First-principles data

Calculations on W incorporated on the Hf sublattice adjacent to La incorporated on the Hf sublattice in monoclinic HfO2 (charge +2, spin 1/2, about C1 symmetry, nucleus: Hf with 7 O at 2.00 to 2.57 Å, 2.19 Å from the atom with the most spin) with DD-PBE0 on HSE06 geometries yield a N↑ − N↓ in the atom's Voronoi cell of -0.014 electrons.

With r2SCAN on HSE06 geometries, we obtain for Mg incorporated on the Si sublattice adjacent to B incorporated on the Si sublattice in 4H-SiC (4H polytype, charge -2, spin 1/2, on the quasi-cubic site of Si and the quasi-cubic site of Si, about C1 symmetry, nucleus: Si with 4 C at 1.87 to 1.91 Å, 1.88 Å from the atom with the most spin) a N↑ − N↓ in the atom's Voronoi cell of 0.008 electrons.

Calculations on a P-on-Ga antisite defect in GaP (charge -1, spin 1/2, about C3v symmetry, nucleus: Ga with 4 P at 2.35 to 2.37 Å, 3.99 Å from the atom with the most spin, mean of 6 alike) with r2SCAN on HSE06 geometries yield a N↑ − N↓ in the atom's Voronoi cell of 0.006 electrons.

Calculations on Ge incorporated on the Hf sublattice in hafnon (HfSiO4) (charge +1, spin 1/2, about C1 symmetry, nucleus: Hf with 8 O at 2.06 to 2.37 Å, 2.16 Å from the atom with the most spin) with DD-PBE0 on HSE06 geometries yield a N↑ − N↓ in the atom's Voronoi cell of -0.011 electrons.

Calculations on H in an interstitial position adjacent to La incorporated on the Zr sublattice in monoclinic ZrO2 in P21/c, no. 14 (charge -1, spin 1/2, about C1 symmetry, nucleus: Zr with 7 O at 2.14 to 2.23 Å and 1 H at 2.37 Å, with the most spin) with r2SCAN on HSE06 geometries (remark: this charge is never the stable one) yield a N↑ − N↓ in the atom's Voronoi cell of 0.345 electrons.

With HSE06, we obtain for a substitutional C impurity adjacent to a substitutional Bi impurity in Si (charge 0, spin 1/2, about C3v symmetry, nucleus: Si with 4 Si at 2.33 to 2.36 Å, 6.46 Å from the atom with the most spin, mean of 3 alike) a N↑ − N↓ in the atom's Voronoi cell of 0.016 electrons and a d contribution to the site's PAW-sphere spin magnetisation of 0.002 electrons.

Calculations on a substitutional S impurity adjacent to a substitutional Al impurity in Ge (at the measured lattice, charge 0, spin 1/2, about C3v symmetry, nucleus: Ge with 3 Ge at 2.45 to 2.46 Å and 1 S at 2.51 Å, with the most spin, mean of 3 alike) with HSE06 (remark: the cell is far too small for this state; sensitive to the k-mesh) yield a N↑ − N↓ in the atom's Voronoi cell of 0.130 electrons, a PAW-sphere s spin population of the atom of 0.015 electrons and an atomic p spin population ρp (PAW sphere) of 0.059 electrons.

With HSE06, we obtain for Ge on Y's site next to a vacancy of Y in cubic Y2O3 in Ia-3 (charge -1, spin 1/2, on the Y site with 6 O at a mean 2.28 Å and the Y site with 6 O at a mean 2.28 Å, about C1 symmetry, nucleus: Y with 6 O at 2.20 to 2.49 Å, 2.21 Å from the atom with the most spin) (remark: this charge is never the stable one) a N↑ − N↓ in the atom's Voronoi cell of -0.011 electrons, a PAW-sphere s spin population of the atom of -0.002 electrons, an atomic p spin population ρp (PAW sphere) of -0.007 electrons, a d contribution to the site's PAW-sphere spin magnetisation of -0.013 electrons and a Nf↑ − Nf↓ in the atom's PAW sphere of 0.001 electrons.